| compound | case | functional | remark | result |
|---|---|---|---|---|
| amorphous InGaZnO4 with 6.9 OH per nm² | band of the Hf-O stretch of OH bonded to Hf and In (mixed with the In-O stretch of OH bonded to Hf and In; one mode per cell) at the reacting site after the step O-HfCl3* + H2O → O-HfCl2(OH)* + HCl (earlier: HfCl4 binds at O-H and loses Cl as HCl), 1.2 nm² cell | rev-vdW-DF2 | not checked against measurements; one small patch, and a learned potential made the glass; other bonds also changed, which the equation doesn't show; the product may have lower forms; less sure, as it couples to atoms that were held | infrared intensity (per cell, field normal to the surface) 20 km/mol |
| β-phase Si3N4 (0001) surface with areal densities of 6.0 NH2/nm² and 6.0 NH/nm² | band of the bend of NH bonded to two Si (one mode per cell) at the reacting site after the step N-HfCl(NH2)2* + NH3 → N-Hf(NH2)3* + HCl (earlier: HfCl4 binds at N-H and loses Cl as HCl, then NH3 replaces the grafted group's Cl with NH2, releasing HCl (twice)), slab model with a cell area of 1.5 nm² | DFT (PBEsol) | not checked against measurements; the product may have lower forms; rough, from few k-points | infrared intensity (per cell, summed over both in-plane directions) 390 km/mol |
| hydroxylated (101) face of α-cristobalite SiO2 with 4.9 OH nm⁻² present as single silanols | band of the skeletal bend at C bonded to three C and Hf (3 modes per cell) at the reacting site after the step O-H* + Hf(MeCp)2Me(OMe) → O-Hf(MeCp)2(OMe)* + CH4, slab model with a cell area of 1.6 nm² | r2SCAN+rVV10 | not checked against measurements; the product may have lower forms | infrared intensity (per cell, field normal to the surface) 1.3 km/mol |